First-principles data

CdO3Sn (R32), +1.6% biaxial strain in the (11-20) plane, other dimensions held | PBEsol (remark: doubtful) | hole conductivity effective mass (directional harmonic mean) 1.687 m₀ | energy difference ΔE with respect to the unstrained lattice 6.022 meV atom⁻¹
CsTlBr3 (Fm-3m) | r2SCAN | hole conductivity effective mass (directional harmonic mean) 0.541 m₀
Ba2InS5Sb (Cmc2_1) | PBEsol | hole conductivity effective mass (directional harmonic mean) 0.710 m₀
8H-CSi (P6_3mc), +0.8% biaxial strain in the (0001) plane | PBE | hole conductivity effective mass (directional harmonic mean) 0.612 m₀ | energy difference ΔE with respect to the unstrained lattice 1.934 meV atom⁻¹ | half-trace of the in-plane stress tensor (compression negative) 4.466 GPa; vs experimental value: CSi (6H, P63mc): hole mass 1 m_e (p-type, Hall measurements)
AsBr9Cs3Sb (P3m1), on the lattice of Cs3SbAsI9 | TPSS | hole conductivity effective mass (directional harmonic mean) 2.880 m₀
GeN4Si2 (P2_1/m), +2.4% biaxial strain in the (100) plane, other dimensions held | PBEsol | hole conductivity effective mass (directional harmonic mean) 1.121 m₀ | energy difference ΔE with respect to the unstrained lattice 20.27 meV atom⁻¹ | half-trace of the in-plane stress tensor (compression negative) 11.87 GPa
AlGaP2 (Cm) | PBEsol | hole conductivity effective mass (directional harmonic mean) 0.338 m₀
GeSi3O8 (C2/m) | LDA | hole conductivity effective mass (directional harmonic mean) 1.264 m₀
RbAlO2 (Pna21), -3% biaxial strain in the (001) plane | PBE (remark: doubtful) | hole conductivity effective mass (directional harmonic mean) 1.691 m₀
Mg3Se4Zn (P3m1) | LDA | hole conductivity effective mass (directional harmonic mean) 0.413 m₀ | G_H 17.66 GPa | VRH-averaged elastic modulus E 47.88 GPa | elastic constant C11 80.43 GPa | elastic constant C12 45.08 GPa
Se2Si (P6_222) | PBE | hole conductivity effective mass (directional harmonic mean) 0.902 m₀
BaCl2 (P-62m), -1.5% uniaxial strain along [11-20], other dimensions held | LAK | hole conductivity effective mass (directional harmonic mean) 1.182 m₀